Simulation summary

CaLa₂Zn in P4/mmm, -0.8% biaxial strain in the (100) plane by PBEsol -> D(E) averaged from about 0.2 eV below to about 0.2 eV above EF 1.109 states/eV per atom, mean Fermi velocity ⟨vF⟩ 2.448 10⁵ m/s, energy relative to the unstrained structure 0.381 meV per atom, mean in-plane stress σ∥ (positive = tensile) -0.299 GPa